DFT results

According to N12, cadmium incorporated on the gold sublattice (10-fold site) in Au$_{2}$Cu$_{2}$Sn intermetallic (I4mm) (substituted fraction x = 1/10) (remark: doubtful: it includes the strain energy of another functional's geometry) has a substitution energy of 0.11 eV. At the PBEsol level, zirconium incorporated on the hafnium sublattice in Ca$_{2}$HfO$_{4}$ (calcium hafnium oxide) (Pbam) (substituted fraction x = 1/4) shows a substitution energy of 0.17 eV. At the HSE06 level, indium incorporated on the silicon sublattice (site 6 of 6) in P$_{2}$PdSi$_{3}$ (P1) (substituted fraction x = 1/18) (remark: doubtful: it includes the strain energy of another functional's geometry) shows a substitution energy of 1.26 eV. At the SCAN+rVV10 level, Ir substituting for Pd in L12 PdCu3 (Pm-3m) (1 in 8) (remark: doubtful: it includes the strain energy of another functional's geometry) shows a substitution energy of 0.97 eV. According to HSE06, bromine incorporated on the tellurium sublattice (site 2 of 2) in In$_{4}$SbTe$_{3}$ (I4/mmm) (substituted fraction x = 1/12) (remark: doubtful: it includes the strain energy of another functional's geometry) has a substitution energy of -0.31 eV. At the r²SCAN+SOC level, sulfur incorporated on the antimony sublattice (site 1 of 2) in As$_{5}$Ga$_{7}$Sb$_{2}$ (Cm) (substituted fraction x = 1/6) (remark: doubtful: it includes the strain energy of another functional's geometry) shows a substitution energy of -0.33 eV. At the PBEsol level, Hf substituting for Ta in Ta2V3Rh (P63/mmc) (1 in 12) shows a substitution energy of -0.13 eV. According to MACE-MPA-0 (machine-learned potential), Mn substituting for Pd (11-fold site) in Pd2Si (P31m) (1 in 18) has a substitution energy of 0.88 eV. According to r2SCAN, silver incorporated on the antimony sublattice in ordered HfSb$_{0.25}$As$_{0.5}$P$_{0.25}$ (P$\bar{6}$m2) (substituted fraction x = 1/4) has a substitution energy of 2.18 eV. According to PET-OMat-S (machine-learned potential), arsenic incorporated on the cobalt sublattice (site 2 of 2) in C14 Co$_{2}$Ta (P6$_{3}$/mmc) (substituted fraction x = 1/24) has a substitution energy of -0.47 eV. According to PBEsol, hafnium incorporated on the titanium sublattice in Ti$_{8}$Co$_{2}$PdSb$_{4}$ (titanium cobalt palladium antimonide) (C2) (substituted fraction x = 1/16) has a substitution energy of 0.10 eV. At the r²SCAN+SOC level, sulfur incorporated on the boron sublattice (site 2 of 2) in TaNb$_{2}$AlB$_{8}$ (tantalum niobium aluminum boride) (P6/mmm) (substituted fraction x = 1/32) shows a substitution energy of 4.11 eV. According to LDA, nitrogen incorporated on the oxygen sublattice in cubic perovskite BaNbO$_{3}$ (substituted fraction x = 1/24) (remark: doubtful: it includes the strain energy of another functional's geometry) has a substitution energy of 2.35 eV. According to r2SCAN, gallium incorporated on the tin sublattice in PSe$_{3}$Sn (P2$_{1}$/c) (substituted fraction x = 1/8) has a substitution energy of 0.92 eV. According to optB88-vdW, magnesium incorporated on the calcium sublattice in calcium tungstate (C2/c) (substituted fraction x = 1/4) (remark: doubtful: it includes the strain energy of another functional's geometry) has a substitution energy of 2.20 eV. At the LDA level, chlorine incorporated on the antimony sublattice in zinc-blende aluminum antimonide (substituted fraction x = 1/16) (remark: doubtful: it includes the strain energy of another functional's geometry) shows a substitution energy of 1.09 eV.